{"compound": "gaseous MoCl4", "method": "PW6B95-D3(BJ)//ωB97X-D3(BJ)", "remark": "the singlet is spin-contaminated, so the true gap may be twice this", "ΔEST (singlet minus triplet) [kJ mol⁻¹]": 32.3}
{"compound": "pristine RuAl (110) facet", "system": "surface Ru atom (bonded to 6 Al and 4 Ru, and to Cl of the adsorbate; level with the adsorbate-free surface's top heavy atom; one of 3 alike) beside reacted WCl5 (split into Cl3W (on Al and Ru) and 2 × Cl (on Al and Ru)), adsorbed at a surface density of 1.00 × 10¹⁴ per cm²", "method": "PBEsol ΔSCF on r²SCAN+rVV10 geometries", "remark": "its lab check passed, but had no case like this; its calibration, in a metal, may not carry over; other products may be lower", "Ru 3d5/2 binding energy (referenced to the Fermi level, calibrated to one measured line) [eV]": 278.67}
{"compound": "Y-doped tetragonal (P42/nmc) HfO2 with Y on 6.25% of cation sites and compensating vacancies on 1.56% of O sites", "system": "coherent with the (111) plane of the polar phase at +1% biaxial strain, in its own most stable orientation, one SQS supercell (Hf30Y2O63)", "method": "HSE06 on r²SCAN+rVV10 geometries", "remark": "not checked against measurements; the tetragonal cell is distorted, and is tetragonal only on average", "calculated band gap (counting any defect levels) [eV]": 6.05}
{"compound": "Si(111) covered by 1 ML H (one per top Si atom)", "system": "etch step (*Si)2Si(OH)2 + H2O(g) + NH3(g) → (*Si)Si(OH)3 + *SiH + NH3(g) (H2O breaking the Si-Si back bond, with NH3 as the proton's relay; once the site has reacted with 1 H2O), lateral cell area of 1.15 nm²", "method": "transition-state theory on HSE06-D3(BJ)//r²SCAN+rVV10 with a CCSD(T) cluster correction", "remark": "r2SCAN+rVV10 missed its lab check on barriers; a higher saddle may lie on the way", "lg(k/s⁻¹) at 25 °C, reactant already adsorbed": -7.9, "lg(k/s⁻¹) at 250 °C, reactant already adsorbed": 0.5, "lg(k/s⁻¹) at 600 °C, reactant already adsorbed": 5.0}
{"compound": "clean Ru(0001) surface", "system": "C atom (bonded to H, O and 2 C) of intact adsorbed iPrOH, adsorbed at a surface density of 0.99 × 10¹⁴ per cm²", "method": "RPBE ΔSCF on r²SCAN+rVV10 geometries", "remark": "not checked against measurements", "core-level C 1s binding-energy shift (relative to C bonded to H, O and 2 C in gaseous iPrOH, after adding the adsorbate-free surface's work function) [eV]": -1.07}
{"compound": "amorphous InGaZnO4", "system": "O atom (bonded to 1 In and 2 Ga; 3.20 Å from the defect) at an O vacancy holding one H (charge -1; as H on metal; the missing O was bonded to 2 In and 1 Ga; nearest metals Ga at 2.1 Å, Ga at 2.3 Å, In at 2.6 Å, In at 2.8 Å and In at 3.5 Å)", "method": "DFT (r2SCAN)", "remark": "such values missed their lab check; a learned potential made the glass; it may ionize in a larger cell; metals trap two of the electrons, and in HSE06 such forms are almost never as stable as charge +1", "NQCC C_Q for ¹⁷O [MHz]": 4.10, "ηQ": 0.16}
{"compound": "atomic Ni adsorbed on Al/Ni-terminated NiAl(110) precovered with 6.4 Al(CH3) per nm²", "system": "0.94 nm² cell", "method": "rev-vdW-DF2", "shortest Ni–Al bond length between adsorbate and surface [Å]": 2.31, "d_min(Ni_ads-Ni_surf) [Å]": 2.62}
{"compound": "polar orthorhombic ZrO2", "system": "point defect Sr_Zr", "method": "hybrid DFT (HSE06)", "remark": "the host's gap may be too narrow", "(0/2-) thermodynamic transition level above the valence band edge [eV]": 1.16, "(0/2-) thermodynamic transition level below the conduction band edge [eV]": 4.37}
{"compound": "the gas-phase dissociation InMe(O2CH) → InMe + O2CH", "method": "CCSD(T)//ωB97X-D3(BJ)", "remark": "not checked against measurements", "bond strength (BDE, 0 K) [eV]": 3.08}
{"compound": "tellurantimony (Sb2Te3)", "system": "point defect Mg_Sb", "method": "DD-RSH-CAM", "shortest Mg–Te bond length, q = -1 [Å]": 2.93, "Mg dopant offset from the lattice site at q = -1 [Å]": 0.09}
{"compound": "a-In-Zn-O (In:Zn = 5:1) containing an O_i defect", "system": "site relaxing to a peroxide at q = 0, d(O–In) = 2.13, 2.21 Å on the first O and 2.14, 2.33, 2.63 Å on the second", "method": "HSE06 (relaxed in HSE06)", "remark": "a learned potential made the glass; not checked against measurements, and a related check on crystals missed; one site in one model", "(0/1-) thermodynamic transition level below the conduction band edge [eV]": -0.12, "(1-/2-) thermodynamic transition level below the conduction band edge [eV]": 0.92, "(0/2-) thermodynamic transition level above the valence band edge [eV]": 1.44, "acceptor ionization energy (0/1-) [eV]": 1.95, "(1-/2-) thermodynamic transition level above the valence band edge [eV]": 0.92}
{"compound": "hydroxylated m-HfO2(-111) with 2.3 terminal and 2.3 bridging OH groups per nm²", "system": "band of the bend of OH bonded to two Hf (mixed with the W-O stretch of O bonded to W; the highest in wavenumber of 4 such; one mode per cell) at the reacting site after the step O-H* + WF6 → O-WF5* + HF, lateral cell size 1.3 nm²", "method": "r²SCAN+rVV10", "remark": "not checked against measurements; the product may have lower forms", "infrared band strength per cell for out-of-plane polarisation [km/mol]": 0.9}
{"compound": "one Mn atom on a free-standing octahedral (1T) ZrS2 monolayer missing one S atom from the upper face and a nearest S atom from the lower face", "system": "saddle-point geometry for through-sheet diffusion", "method": "r²SCAN+rVV10", "distance from the sheet's mid-plane [Å]": 0.02, "net Bader charge of Mn [e]": 0.35, "Hirshfeld magnetic moment of Mn [μ_B]": 3.37, "total magnetic moment [μ_B]": 3, "d_min(Mn–S) [Å]": 2.25, "d_min(Mn–Zr) [Å]": 2.69}
{"compound": "a-In–Ga–Zn–O with cation ratio In:Ga:Zn = 1:2:1", "system": "H atom (neighbours Ga at 1.74 Å (which has 3 O), In at 1.90 Å (5 O); nearest O at 2.46 and 2.52 Å) at an O vacancy holding one H (charge +1; as H on metal; the missing O was bonded to 1 In and 2 Ga; nearest metals Ga at 1.9 Å, In at 2.0 Å, Ga at 2.9 Å, In at 3.1 Å and Zn at 3.3 Å)", "method": "LAK on r²SCAN geometries", "remark": "such values missed their lab check, which had only other elements; a learned potential made the glass; includes a lasting rearrangement of the glass", "²H quadrupole coupling C_Q (eQV_zz/h) [MHz]": 0.077, "ηQ": 0.02}
{"compound": "single-silanol-terminated (101) surface of α-cristobalite SiO2 with a hydroxyl density of 4.9 nm⁻²", "system": "etch step (*O)SiF3 + CF4(g) → *OCF3 + SiF4(g) (CF4 breaking the last Si-O back bond; once the site has reacted with 2 HF), periodic slab with a lateral area of 1.63 nm²", "method": "r²SCAN+rVV10", "E_HOMO − E_vac of the slab (after the step, any gaseous product desorbed) [eV]": -8.10, "lowest unoccupied energy level of the slab relative to vacuum after the reaction step and removal of any gaseous product [eV]": -1.44, "dipole moment change Δμz per cell (z pointing out of the surface, after minus before the step, any volatile product removed) [e Å]": 0.15}
{"compound": "dissociation of adsorbed COH to adsorbed OH and C on the Si termination of IrSi(011) (cell with b < a < c)", "method": "optB88-vdW//rev-vdW-DF2", "remark": "not checked against measurements", "reaction energy relative to isolated adsorbed species, without coadsorbate interactions [eV]": -0.22}